r2SCAN meta-GGA run on Y3GaSe2(010) [Immm], 5.7 Å film finished: avg. NN distance r_NN = 2.884 Å, film thickness (nucleus to nucleus) = 3.439 Å, smallest interatomic separation = 2.803 Å
HSE06 hybrid DFT run on SrCa5O6(010) [C2/m], 5.1 Å film finished: avg. NN distance r_NN = 2.357 Å, film thickness (nucleus to nucleus) = 3.292 Å, smallest interatomic separation = 2.341 Å
r2SCAN meta-GGA run on IrAl3 [P42/mnm], (100) surface, 9.8 Å film finished: avg. NN distance r_NN = 2.448 Å, film thickness (nucleus to nucleus) = 8.257 Å, smallest interatomic separation = 2.372 Å
r2SCAN meta-GGA run on CaPdAlSi2(100) [I-4m2], 4.1 Å film finished: avg. NN distance r_NN = 2.544 Å, film thickness (nucleus to nucleus) = 2.297 Å, smallest interatomic separation = 2.385 Å
r2SCAN meta-GGA run on Ti5Mo3(110) [P4/mmm], 4.5 Å film finished: avg. NN distance r_NN = 2.520 Å, film thickness (nucleus to nucleus) = 2.187 Å, smallest interatomic separation = 2.501 Å
r2SCAN meta-GGA run on MnNi3(0001) [P63/mmc], 6.1 Å film finished: avg. NN distance r_NN = 2.470 Å, film thickness (nucleus to nucleus) = 4.125 Å, smallest interatomic separation = 2.456 Å
r2SCAN meta-GGA run on Mo4AlS8(001) [I-4m2], 9.7 Å film finished: avg. NN distance r_NN = 2.301 Å, film thickness (nucleus to nucleus) = 7.598 Å, smallest interatomic separation = 2.268 Å
HSE06 hybrid DFT run on InGaTe3(001) [P21/c], 11.0 Å film finished: avg. NN distance r_NN = 2.620 Å, film thickness (nucleus to nucleus) = 10.05 Å, smallest interatomic separation = 2.507 Å
r2SCAN meta-GGA run on BaNiSn2 [R-3m], (11-20) surface, 8.7 Å film finished: avg. NN distance r_NN = 2.822 Å, film thickness (nucleus to nucleus) = 7.033 Å, smallest interatomic separation = 2.560 Å
DFT (PBEsol) run on Pt5NiCu4 [P4/mmm], (110) surface, 7.7 Å film finished: avg. NN distance r_NN = 2.578 Å, film thickness (nucleus to nucleus) = 5.726 Å, smallest interatomic separation = 2.526 Å
DFT (PBEsol) run on U2Pt2In(100) [P4/mbm], 7.7 Å film (remark: not the ground state) finished: avg. NN distance r_NN = 2.815 Å, film thickness (nucleus to nucleus) = 5.967 Å, smallest interatomic separation = 2.763 Å
DFT (PBEsol) run on SrPtAl2 [R-3m], (11-20) surface, 4.3 Å film finished: avg. NN distance r_NN = 2.626 Å, film thickness (nucleus to nucleus) = 3.137 Å, smallest interatomic separation = 2.444 Å
r2SCAN meta-GGA run on Y2ZrRh3(10-10) [P-3m1], 16.3 Å film finished: avg. NN distance r_NN = 2.791 Å, film thickness (nucleus to nucleus) = 15.19 Å, smallest interatomic separation = 2.673 Å
r2SCAN meta-GGA run on BaRu2Ge2 [Fddd], (010) surface, 10.5 Å film finished: avg. NN distance r_NN = 2.575 Å, film thickness (nucleus to nucleus) = 9.120 Å, smallest interatomic separation = 2.347 Å
DFT (PBEsol) run on Ca2LaIr(010) [Pnma], 9.6 Å film finished: avg. NN distance r_NN = 2.843 Å, film thickness (nucleus to nucleus) = 8.078 Å, smallest interatomic separation = 2.708 Å
r2SCAN meta-GGA run on Mg2SSe [Pmmn], (100) surface, 7.5 Å film finished: avg. NN distance r_NN = 2.466 Å, film thickness (nucleus to nucleus) = 6.049 Å, smallest interatomic separation = 2.418 Å
r2SCAN meta-GGA run on MnCuGa(11-20) [P63/mmc], 8.2 Å film finished: avg. NN distance r_NN = 2.511 Å, film thickness (nucleus to nucleus) = 6.532 Å, smallest interatomic separation = 2.378 Å
DFT (PBEsol) run on LuBiO4(001) [P2/c], 10.8 Å film finished: avg. NN distance r_NN = 2.072 Å, film thickness (nucleus to nucleus) = 10.43 Å, smallest interatomic separation = 2.003 Å
r2SCAN meta-GGA run on PbRu2O6(11-20) [P-31m], 10.5 Å film finished: avg. NN distance r_NN = 1.919 Å, film thickness (nucleus to nucleus) = 10.48 Å, smallest interatomic separation = 1.668 Å
DFT (PBEsol) run on Ba2In3Bi2, (100)-oriented slab, about 12 Å thick (on the ordered crystal's own axes), with Sb for the outermost Bi finished: avg. NN distance r_NN = 3.187 Å, out-of-plane distance between the outermost atoms = 9.162 Å, nearest-neighbor distance between a substituted site and the rest of the film = 3.020 Å
r2SCAN meta-GGA run on La6NiSn2(111) [Fm-3m], 11.7 Å film finished: avg. NN distance r_NN = 2.868 Å, film thickness (nucleus to nucleus) = 8.922 Å, smallest interatomic separation = 2.631 Å
DFT (PBEsol) run on Co4NiAl5(110) [P4/mmm], 8.0 Å film finished: avg. NN distance r_NN = 2.410 Å, film thickness (nucleus to nucleus) = 6.233 Å, smallest interatomic separation = 2.357 Å
DFT (PBEsol) run on Ta4Co5, (100)-oriented slab, about 12 Å thick ({110} on the underlying cubic axes), with Rh for the outermost Co finished: avg. NN distance r_NN = 2.502 Å, out-of-plane distance between the outermost atoms = 11.21 Å, nearest-neighbor distance between a substituted site and the rest of the film = 2.529 Å
r2SCAN meta-GGA run on BaAg2BSe4(100) [I-42m], 10.2 Å film finished: avg. NN distance r_NN = 2.352 Å, film thickness (nucleus to nucleus) = 9.387 Å, smallest interatomic separation = 2.049 Å
HSE06 hybrid DFT run on Mg2Cd2Se3Te(11-20) [R3m], 10.8 Å film finished: avg. NN distance r_NN = 2.595 Å, film thickness (nucleus to nucleus) = 9.738 Å, smallest interatomic separation = 2.511 Å
DFT (PBEsol) run on D019 MoCo3 [P63/mmc], (0001) surface, 4.0 Å film finished: avg. NN distance r_NN = 2.373 Å, film thickness (nucleus to nucleus) = 1.941 Å, smallest interatomic separation = 2.373 Å
DFT (PBEsol) run on Ta4GeSi, (101)-oriented slab, about 8 Å thick, with Pb for the outermost Ge finished: avg. NN distance r_NN = 2.590 Å, out-of-plane distance between the outermost atoms = 7.654 Å, nearest-neighbor distance between a substituted site and the rest of the film = 2.905 Å
HSE06 hybrid DFT run on ScIn3S6 [P21/m], (010) surface, 5.7 Å film finished: avg. NN distance r_NN = 2.479 Å, film thickness (nucleus to nucleus) = 6.642 Å, smallest interatomic separation = 2.358 Å
r2SCAN meta-GGA run on PtAg [P-3m1], (10-11) surface, 9.3 Å film finished: avg. NN distance r_NN = 2.723 Å, film thickness (nucleus to nucleus) = 9.214 Å, smallest interatomic separation = 2.671 Å
HSE06 hybrid DFT run on Rb2HgGeSe4(100) [I-4], 11.6 Å film finished: avg. NN distance r_NN = 2.657 Å, film thickness (nucleus to nucleus) = 10.78 Å, smallest interatomic separation = 2.275 Å
r2SCAN meta-GGA run on NaAlF4 [Cmcm], (110) surface, 10.6 Å film finished: avg. NN distance r_NN = 1.852 Å, film thickness (nucleus to nucleus) = 9.940 Å, smallest interatomic separation = 1.723 Å
r2SCAN meta-GGA run on SrMgAg5(100) [I-4m2], 7.2 Å film finished: avg. NN distance r_NN = 2.828 Å, film thickness (nucleus to nucleus) = 6.180 Å, smallest interatomic separation = 2.733 Å